Simulation summary

When V3Ru2Pt3 (space group Immm) is calculated with r2SCAN, the elastic constant (C11) is 352 GPa, the elastic constant (C12) is 195 GPa, the elastic constant (C13) is 182 GPa, the elastic constant (C22) is 316 GPa, the elastic constant (C23) is 183 GPa and the elastic constant (C33) is 322 GPa.